ZnRbBP2O8 (P-1) was studied in DFT-r2SCAN, where its field gradient Vzz (Rb) equals 3.07 ×10²¹ V/m², its field gradient's asymmetry (Rb) equals 0.49, its quadrupole coupling size (Rb) equals 9.92 MHz, its highest NQR line (Rb) equals 5.16 MHz, its field gradient Vzz (Zn) equals -1.29 ×10²¹ V/m² and its field gradient's asymmetry (Zn) equals 0.68.

Within DFT-r2SCAN, beta-ZnCePO is found to have a field gradient Vzz (Zn) of 2.40 ×10²¹ V/m², a field gradient's asymmetry (Zn) of 0.00, a quadrupole coupling size (Zn) of 7.07 MHz, a highest NQR line (Zn) of 2.12 MHz, a field gradient Vzz (P) of -0.46 ×10²¹ V/m² and a field gradient's asymmetry (P) of 0.00.

Within DFT-r2SCAN, TiRhSi2 (Pnma) is found to have a field gradient Vzz (Ti) of 0.47 ×10²¹ V/m², a field gradient's asymmetry (Ti) of 0.83, a quadrupole coupling size (Ti) of 2.81 MHz, a highest NQR line (Ti) of 0.558 MHz, a field gradient Vzz (Rh) of 0.57 ×10²¹ V/m² and a field gradient's asymmetry (Rh) of 0.09.

Ni5EuAs3 (Cmcm) was studied in DFT-r2SCAN, where its field gradient Vzz (Eu) equals 1.47 ×10²¹ V/m², its field gradient's asymmetry (Eu) equals 0.66, its quadrupole coupling size (Eu) equals 32.1 MHz and its highest NQR line (Eu) equals 8.97 MHz.

La8As3Se5 (R-3m) was studied in r2SCAN+rVV10, where its field gradient Vzz (As) equals -0.90 ×10²¹ V/m², its field gradient's asymmetry (As) equals 0.70, its quadrupole coupling size (As) equals 6.77 MHz and its highest NQR line (As) equals 3.65 MHz.

SnMgAsP (I212121) was studied in r2SCAN+rVV10, where its field gradient Vzz (Mg) equals -0.56 ×10²¹ V/m², its field gradient's asymmetry (Mg) equals 0.22, its quadrupole coupling size (Mg) equals 2.70 MHz, its highest NQR line (Mg) equals 0.804 MHz, its field gradient Vzz (Sn) equals -0.82 ×10²¹ V/m² and its field gradient's asymmetry (Sn) equals 0.42.

Within DFT-r2SCAN, PdRuSc2C (P4/mmm) is found to have a field gradient Vzz (C) of -2.67 ×10²¹ V/m² and a field gradient's asymmetry (C) of 0.00.

Al2CrTi3 (Cmmm) was studied in DFT-r2SCAN, where its field gradient Vzz (Cr) equals 1.28 ×10²¹ V/m², its field gradient's asymmetry (Cr) equals 0.57, its quadrupole coupling size (Cr) equals 4.63 MHz and its highest NQR line (Cr) equals 2.44 MHz.

Within DFT-r2SCAN, Mn5As4 (I4/m) is found to have a field gradient Vzz (As) of -4.10 ×10²¹ V/m², a field gradient's asymmetry (As) of 0.52, a quadrupole coupling size (As) of 30.8 MHz and a highest NQR line (As) of 16.1 MHz.

Within DFT-r2SCAN, Ni6Ge2P (P-62m) is found to have a field gradient Vzz (Ge) of 7.55 ×10²¹ V/m², a field gradient's asymmetry (Ge) of 0.00, a quadrupole coupling size (Ge) of 35.8 MHz, a highest NQR line (Ge) of 5.97 MHz, a field gradient Vzz (P) of -1.64 ×10²¹ V/m² and a field gradient's asymmetry (P) of 0.00.

BiSn6Ba2 (P-3m1) was studied in DFT-r2SCAN, where its field gradient Vzz (Ba) equals -3.50 ×10²¹ V/m², its field gradient's asymmetry (Ba) equals 0.00, its quadrupole coupling size (Ba) equals 19.9 MHz, its highest NQR line (Ba) equals 9.97 MHz, its field gradient Vzz (Sn) equals 10.7 ×10²¹ V/m² and its field gradient's asymmetry (Sn) equals 0.35.

Within r2SCAN+rVV10, YLaSb (I4/mmm) is found to have a field gradient Vzz (La) of -3.51 ×10²¹ V/m², a field gradient's asymmetry (La) of 0.00, a quadrupole coupling size (La) of 17.5 MHz, a highest NQR line (La) of 3.75 MHz, a field gradient Vzz (Y) of 1.60 ×10²¹ V/m² and a field gradient's asymmetry (Y) of 0.76.

MgNa2GeS4 (I-4) was studied in DFT-r2SCAN, where its field gradient Vzz (Mg) equals 1.17 ×10²¹ V/m², its field gradient's asymmetry (Mg) equals 0.00, its quadrupole coupling size (Mg) equals 5.64 MHz, its highest NQR line (Mg) equals 1.69 MHz, its field gradient Vzz (Ge) equals 2.32 ×10²¹ V/m² and its field gradient's asymmetry (Ge) equals 0.00.

Bi2Sn3S8 (C2/m) was studied in r2SCAN+rVV10, where its field gradient Vzz (Bi) equals -18.5 ×10²¹ V/m², its field gradient's asymmetry (Bi) equals 0.95, its quadrupole coupling size (Bi) equals 189 MHz and its highest NQR line (Bi) equals 29.1 MHz.

Zn4Au2Mg (R-3m) was studied in DFT-r2SCAN, where its field gradient Vzz (Mg) equals -0.25 ×10²¹ V/m², its field gradient's asymmetry (Mg) equals 0.00, its quadrupole coupling size (Mg) equals 1.21 MHz and its highest NQR line (Mg) equals 0.362 MHz.

Mn2EuAs2 (P-3m1) was studied in DFT-r2SCAN, where its field gradient Vzz (Eu) equals -1.17 ×10²¹ V/m², its field gradient's asymmetry (Eu) equals 0.00, its quadrupole coupling size (Eu) equals 25.5 MHz, its highest NQR line (Eu) equals 7.66 MHz, its field gradient Vzz (Mn) equals -1.45 ×10²¹ V/m² and its field gradient's asymmetry (Mn) equals 0.00.